First-principles data

GaAs, complex of a B dopant on a Ga site and a Ga-site vacancy, charge -1, spin 1, about Cs symmetry, nucleus: As with 1 B at 2.12 Å and 2 Ga at 2.50 Å, with the most spin | DD-PBE0 on HSE06 geometries | ⁷⁵As NQCC: 32.3 MHz | site spin magnetisation (Voronoi-cell integration): 0.348 electrons